Simulation summary

Task: estimate the r²SCAN result for orthorhombic CaHfO₃.
Answer: MCIA on GaN(0001) (mismatch ≤ 2%) 88 Å² and in-plane strain for the best simple epitaxial match to (0001)-oriented GaN 11.0 %